Crystal, Symmetry, System, Theory, Remark, Result
"TaN(100) (cubic, clean, distorted)", -, "C atom (bonded to 3 H and C; one of 2 alike) of intact adsorbed Ru(EtCp)2, surface concentration Γ = 0.65 nm⁻²", r²SCAN ΔSCF on r²SCAN+rVV10 geometries, "not checked against measurements; the thin slab distorts; the surface is metastable, as it has a lower form; a lower magnetic state wasn't used; partly dissociated, with a bond stretched by over 18%; the slab is probably too thin, so it may be 0.4 eV off; a bond of the surface opens", "initial-state part of the C 1s shift (relative to C bonded to 3 H and C in gaseous Ru(EtCp)2, after adding the adsorbate-free surface's work function) 0.31 eV"
pristine W(110), -, "C atom (in C8H10O2Ru; bonded to 2 H, C and Ru; one of 2 alike) of the adsorbed product of the step Ru(dmbd)(CO)3 → Ru(dmbd)(CO)2* + CO* (dmbd = 2,3-dimethylbutadiene), surface concentration Γ = 0.88 nm⁻²", r²SCAN ΔSCF on r²SCAN+rVV10 geometries, not checked against measurements; the product may have lower forms, "initial-state part of the C 1s shift (relative to C bonded to 2 H, C and Ru in gaseous Ru(dmbd)(CO)3, after adding the adsorbate-free surface's work function) 0.78 eV"
alpha-Al2O3, "R-3c, No. 167", "nearest-neighbor C_Al–Ca_Al pair, charge 0, atom: C with 3 O at 1.25 to 1.33 Å and 1 Ca at 2.99 Å, part of the defect", r²SCAN ΔSCF, such values missed their lab check, "C 1s BE shift due to initial-state effects, relative to the C-on-Al defect at q = +1 -0.57 eV"
hydroxylated hexagonal La2O3(0001) surface at a coverage of 10.0 OH nm⁻², -, "C atom (in C6H18N3Ti; bonded to 3 H and N; one of 6 alike) of the adsorbed product of the step O-H* + Ti(NMe2)4 → O-Ti(NMe2)3* + HNMe2, surface concentration Γ = 0.83 nm⁻²", r²SCAN ΔSCF on r²SCAN+rVV10 geometries, "not checked against measurements; one of several forms of this termination; the surface is metastable, as it has a lower form; the product may have lower forms", "initial-state part of the C 1s shift (relative to C bonded to 3 H and N in gaseous Ti(NMe2)4, a mean over 8 such atoms) -0.62 eV"
bare monoclinic HfO2(001), -, "C atom (in C5HF6O2; bonded to 3 F and C; C-F 1.32 to 1.41 Å, C-C 1.56 Å) of reacted hexafluoroacetylacetone (enol) (split into C5HF6O2 (on Hf and O) and H (on O)), coverage 0.95 per nm²", r²SCAN ΔSCF on r²SCAN+rVV10 geometries, "not checked against measurements; the surface is metastable, as it has a lower form; other products may be lower", "initial-state part of the C 1s shift (relative to C bonded to 3 F and C in gaseous Hhfac, 1.32, 1.34, 1.35 and 1.54 Å from its heavy neighbours) -0.07 eV"
H-terminated Si(100)-(2×1) (one H per dimer atom), -, "C atom (in C4H10O2Sb; bonded to 2 H, O and C; one of 2 alike) of the adsorbed product of the step Si-H* + Sb(OEt)3 → Si-Sb(OEt)2* + EtOH, surface concentration Γ = 0.85 nm⁻²", r²SCAN ΔSCF on r²SCAN+rVV10 geometries, not checked against measurements; the product may have lower forms, "initial-state part of the C 1s shift (relative to C bonded to 2 H, O and C in gaseous Sb(OEt)3) 0.19 eV"
Ru(0001) with a quarter monolayer of atomic oxygen adsorbed at hcp hollows in a (2×2) arrangement, -, "C atom (bonded to 3 H and C; one of 3 alike) of intact adsorbed (2,4-dimethylpentadienyl)(ethylcyclopentadienyl)ruthenium, surface concentration Γ = 0.99 nm⁻²", r²SCAN ΔSCF on r²SCAN+rVV10 geometries, not checked against measurements, "initial-state part of the C 1s shift (relative to C bonded to 3 H and C in gaseous Ru(EtCp)(dmpd), C-C 1.50 Å, after adding the adsorbate-free surface's work function) 1.55 eV"
pristine Cu(111), -, "C atom (bonded to 3 H and Si; one of 3 alike) of intact adsorbed SiMe3(NH2), surface concentration Γ = 1.14 nm⁻²", r²SCAN ΔSCF on r²SCAN+rVV10 geometries, not checked against measurements, "initial-state part of the C 1s shift (relative to C bonded to 3 H and Si in gaseous SiMe3(NH2), after adding the adsorbate-free surface's work function) 1.38 eV"
amorphous InGaZnO4 surface at a coverage of 6.9 OH per nm², -, "C atom (in C3H9Si; bonded to 3 H and Si; one of 3 alike) of the adsorbed product of the step O-H* + SiMe3(NMe2) → O-SiMe3* + HNMe2, surface concentration Γ = 0.86 nm⁻²", r²SCAN ΔSCF on r²SCAN+rVV10 geometries, "not checked against measurements; one small patch, and a learned potential made the glass; the surface is metastable, as it has a lower form; the product may have lower forms", initial-state contribution to the C 1s core-level shift relative to C bonded to 3 H and Si in gas-phase SiMe3(NMe2) 0.00 eV
α-cristobalite SiO2(101) with 4.9 single silanols per nm², -, "C atom (in C6H17N3Zr; bonded to 2 H, N and Zr) of the adsorbed product of the step O-Zr(NMe2)3* + O → O-Zr(NMe2)2(NMeCH2)* + OH (earlier: Zr(NMe2)4 binds at O-H and loses NMe2 as HNMe2), coverage 0.61 per nm²", r²SCAN ΔSCF on r²SCAN+rVV10 geometries, not checked against measurements; the product may have lower forms, "initial-state part of the C 1s shift (relative to C bonded to 3 H and N in gaseous Zr(NMe2)4, a mean over 8 such atoms) 0.50 eV"
"AlN(0001), with three F for every four top Al atoms", -, "C atom (bonded to N and Al of the surface) of reacted CF2 (split into C (on Al and N) and 2 × F (on Al)), coverage 1.00 per nm²", r²SCAN ΔSCF on r²SCAN+rVV10 geometries, not checked against measurements; the slab has an unscreened polarization field; other products may be lower, initial-state contribution to the C 1s core-level shift relative to C bonded to 2 F in gas-phase CF2 -2.16 eV
bare TiN(100), -, "C atom (in C9H24N3Zr; bonded to 2 H, N and C; C-N 1.45 Å, C-C 1.53 Å; one of 2 alike) of the adsorbed product of the step Zr(NEtMe)4 → Zr(NEtMe)3* + NEtMe*, coverage 0.86 per nm²", r²SCAN ΔSCF on r²SCAN+rVV10 geometries, not checked against measurements; the product may have lower forms, "initial-state part of the C 1s shift (relative to C bonded to 2 H, N and C in gaseous Zr(NEtMe)4, after adding the adsorbate-free surface's work function) 0.32 eV"